Simulation summary

Task: estimate the PBEsol result for interstitial Cl in a heterostructure of amorphous HfO₂ between TiN(001) electrodes carrying 5.2 extra O per square nanometre (2.3 Å from the electrode's outer plane at interface 1, 8.6×10¹³ per cm²) (remark: one site in one model; the defect moves or rebonds away from this site; includes a wider rearrangement of the stack; only its sign was checked against measurements).
Answer: ΔSBH for electrons (positive = increase in effective work function) -0.16 eV

Q: What does LAK give for Al on Ti's site in a stack of monoclinic ZrO2(010) between TiN(001) electrodes (in the electrode's outer plane at interface 1, at a site bonded to 5 N + 1 O, 9.2×10¹³ per cm²) (remark: one site in one model; the oxide holds a little charge at the Fermi level; only its sign was checked against measurements)?
A: The ΔSBH for electrons (positive = increase in effective work function) is 0.01 eV.

Q: What does HSE06 give for interstitial N in a stack of orthorhombic Hf0.5Zr0.5O2 between TiN(111) electrodes with 5.6 more O per nm² (1.5 Å from the electrode's outer plane at interface 1, 6.3×10¹³ per cm²) (remark: one site in one model; the defect moves or rebonds away from this site; run without spin; only its sign was checked against measurements)?
A: The ΔSBH for electrons (positive = increase in effective work function) is 0.12 eV.